PBEsol+DMFT run on Sc3CoIn2 in P4/mmm, at 5 GPa finished: maximum long-time d-shell magnetic moment in the paramagnetic phase = 0.357 Bohr magnetons, max. instantaneous d moment = 1.461 Bohr magnetons, quasi-particle mass in units of the bare band mass = 1.220
DFT-LDA run on tetragonal AlLiNi2 in P4/mmm, No. 123, using the MgNi2Al cell parameters finished: density of states N(E) averaged over approximately EF ± 0.2 eV = 0.459 states/eV per atom, avg. Fermi velocity vF = 4.939 10⁵ m/s
DFT (PBEsol) run on rhombohedral DyKO2 in R-3m, No. 166 finished: crystallographic density Dx = 6.149 g/cm^3, average nearest-neighbour interatomic distance = 2.414 Å, cell length a = 3.440 Å, c = 18.46 Å, average of the 6 shortest interatomic distances from the K site = 2.766 Å [lab value: density 6.01 g/cm³ (α-NaFeO2 type, X-ray density), a = 3.47, c = 18.57 Å (α-NaFeO2 type, X-ray powder diffraction)]
DFT (r2SCAN) run on CrTi2HfC2N2 in Cm, Cm order with 29% unlike pairs finished: cell length a = 10.10 Å, cell length b = 3.093 Å, c = 10.68 Å, crystallographic density Dx = 7.647 g/cm^3, average nearest-neighbour interatomic distance = 2.110 Å, conventional unit-cell parameter β = 100.0 °
DFT (PBEsol) run on Ba3Mn2S6 in I4/mmm, no spin finished: cell length a = 4.462 Å, c = 24.79 Å, crystallographic density Dx = 4.807 g/cm^3, average nearest-neighbour interatomic distance = 2.482 Å
DFT (r2SCAN) run on orthorhombic C4Cr2MoTa in Pmm2, No. 25, Pmm2 atomic arrangement with 22% mixed pairs finished: cell length a = 2.862 Å, cell length b = 5.447 Å, c = 4.959 Å, crystallographic density Dx = 9.214 g/cm^3, average nearest-neighbour interatomic distance = 2.091 Å
PBEsol+DMFT run on tetragonal AuNi2S4V in P-42m, No. 111, using the AgNi2VS4 cell parameters finished: maximum long-time d-shell magnetic moment in the paramagnetic phase = 0.410 Bohr magnetons, max. instantaneous d moment = 1.768 Bohr magnetons, quasi-particle mass in units of the bare band mass = 1.845
SOGGA run on monoclinic As2Ta in C2/m, No. 12, uniaxial strain ∥ [010]: +3%, transverse dimensions constant finished: ΔE vs. the undeformed cell = 11.31 meV per atom, uniaxial stress (tension positive) = 6.771 GPa
DFT (r2SCAN) run on Hg2Zn3S2Te3 in R3m, +1.5% uniaxial strain along [1-100] finished: c = 52.31 Å, crystallographic density Dx = 6.271 g/cm^3, average nearest-neighbour interatomic distance = 2.532 Å, smallest first-neighbour distance of zinc = 2.314 Å, longest Zn bond length in the first coordination shell = 2.637 Å, mean ε_trans = -0.485 %
r2SCAN+D3(BJ) run on rhombohedral C4F6 in R-3m, No. 166, external pressure of 6 GPa (remark: doubtful) finished: electron band mass = 3.08 m_e
rVV10 run on monoclinic C4S6 in P2_1/c, No. 14 (remark: doubtful) finished: electron band mass = 1.67 m_e
PBEsol+SOC run on cubic CuPt4Ti in F-43m, No. 216, using the TiCo4Cu cell parameters finished: calculated bandgap = 0.00 eV
DFT (PBEsol) run on NbPt2 in Fd-3m finished: bulk modulus B = 267 GPa
MACE-MPA-0 (machine-learned potential) run on orthorhombic Co5Ga3 in Cmmm, No. 65 finished: E_f = -0.18 eV per atom
HSE12s+SOC run on tetragonal IrTi in P4/mmm, No. 123, uniaxial strain ∥ [001]: -2.4%, transverse dimensions constant finished: calculated bandgap = 0.00 eV [lab value: unstrained IrTi (phase not stated): band gap 0 eV (a metal, no gap)]
DFT (r2SCAN) run on Sc4SiPS2 in Fmmm (remark: doubtful: it includes the strain energy of another functional's geometry) finished: E − E(I-4m2 ordering) = 14.04 meV per atom
HSE06+D3(BJ) run on monoclinic C2MnN2S2 in C2/m, No. 12, ↑↑ spin arrangement finished: net magnetic moment μ = 0.71 Bohr magnetons per atom
hybrid DFT (HSE06) run on cubic MoNi3 in Pm-3n, No. 223 (remark: without LO-TO splitting) finished: highest phonon wavenumber at q = 0 (without LO–TO splitting) = 408 1/cm
DFT (PBEsol) run on tetragonal PtZn3 in I4/mmm, No. 139 finished: E_f = -0.40 eV per atom
HSE03 run on cubic RuTa3 in Pm-3n, No. 223 finished: cell volume per atom = 16.8 Å^3/atom
DFT (PBEsol) run on orthorhombic Cs2NiRh2S4 in Cmme, No. 67, biaxial ε∥ = -2.4%, (001) plane finished: ΔE vs. the undeformed cell = 5.629 meV per atom, avg. in-plane stress (+ = tension) = -1.617 GPa
MACE-MPA-0 (machine-learned potential) run on Ti3MoN4 in R-3m, +3% biaxial strain in the (0001) plane, other dimensions held finished: ΔE vs. the undeformed cell = 29.31 meV per atom, avg. in-plane stress (+ = tension) = 14.97 GPa
vdW-DF-C09 run on IFCl2 in P-1 finished: E_f = -0.91 eV per atom
DFT (PBEsol) run on orthorhombic Cu3Mo2Pt6W in Cmmm, No. 65, biaxial ε∥ = +1%, (001) plane finished: cell volume per atom = 14.2 Å^3/atom